First-principles data

We ran r2SCAN+rVV10 shifted to the HSE06 gap on K4Pu3SbS8 (space group R-3m) and found that its refractive index at long wavelengths is 2.30, its electronic permittivity is 5.28, its refractive index at 589 nm is 2.45, its birefringence at long wavelengths is 0.259, its birefringence at 589 nm is 0.364 and its onset of direct absorption at 1 per μm is 2.56 eV.

We ran r2SCAN+rVV10 on RbInTe (space group No. 63) and found that its colour CIELAB (L*) is 54, its colour CIELAB (a*) is 0.00, its colour CIELAB (b*) is -12 and its colour CIELAB (C*) is 12.

When K₂TiO₂S (space group No. 15) is calculated with r2SCAN meta-GGA, the volume is 19 Å³/atom.

When URuH₅ (space group No. 71) is calculated with r2SCAN meta-GGA, the states at Fermi level with spin-orbit coupling is 0.38 per eV per atom.

We ran r2SCAN meta-GGA on Nb₂PtBe₂ (space group No. 127) and found that its reflectance (450 nm) is 58 %, its reflectance (550 nm) is 55 %, its reflectance (633 nm) is 56 % and its reflectance (650 nm) is 56 %.

We ran r2SCAN meta-GGA on VMn2Al3 (space group P4mm) and found that its states at the Fermi level per eV per atom of its element (V 3d) is 0.45, its states at the Fermi level per eV per atom of its element (Mn 3d) is 0.49 and its states at the Fermi level per eV per atom of its element (Al 3p) is 0.18.

When ZrAu6In (space group Pmm2) is calculated with r2SCAN meta-GGA, the width of hyperbolic range is 0.00 eV and the mean interband ε2 from 800 to 2500 nm is 46.

When Fe₂Ni₉Ga (space group No. 123) is calculated with r2SCAN meta-GGA, the bulk modulus is 208 GPa.

We ran r2SCAN meta-GGA on HfTiAs (space group No. 139) and found that its permittivity at 633 nm (ε1) is -1.1 and its permittivity at 633 nm (ε2) is 19.

When Ca₆Au₅ (space group No. 71) is calculated with r2SCAN meta-GGA, the electrons per atom (filled shells, Au 5d) is 9.9 and the band centre from the Fermi level (filled shells, Au 5d) is -4.80 eV.

When Ca₂TiSnSi₂O₁₀ (space group No. 2) is calculated with HSE06 hybrid DFT, the calculated band gap is 5.0 eV.

When Ce₂SnO₂ (space group No. 139) is calculated with r2SCAN meta-GGA, the interband ε2 (3 eV) is 4.3 and the interband ε2 (5 eV) is 7.2.

We ran r2SCAN meta-GGA on ScNiB₃ (space group No. 63) and found that its electrons per atom (filled shells, Sc 3d) is 1.9, its band centre from the Fermi level (filled shells, Sc 3d) is -3.21 eV, its electrons per atom (filled shells, Ni 3d) is 8.7, its band centre from the Fermi level (filled shells, Ni 3d) is -2.70 eV, its electrons per atom (filled shells, B 2p) is 2.6 and its band centre from the Fermi level (filled shells, B 2p) is -4.40 eV.

We ran r2SCAN meta-GGA on MgAgAuAl (space group F-43m) and found that its permittivity at 633 nm (ε1) is -0.68 and its permittivity at 633 nm (ε2) is 32.

When Ti4AlGe6Si (space group I-4m2) is calculated with r2SCAN meta-GGA, the bulk modulus is 122 GPa.

When Ac2Ni2In (space group Cmmm) is calculated with r2SCAN meta-GGA, the field gradient Vzz (In) is -5.29 ×10²¹ V/m², the field gradient's asymmetry (In) is 0.42, the quadrupole coupling size (In) is 98.8 MHz and the highest NQR line (In) is 16.2 MHz.